First-principles data

We ran MEAM (force field) on L12 PdCu$_{3}$ (space group Pm$\bar{3}$m, cubic) and found that its enthalpy of mixing ΔH$_{mix}$ with respect to pure Fm$\bar{3}$m palladium and Fm$\bar{3}$m copper is -143.1 meV per atom.